Formula  Symmetry  Theory  Remark  Formation energy [eV/atom]
Na2SrCaMg2Si2N6  C2  LDA  doubtful: it includes the strain energy of another functional's geometry  -1.35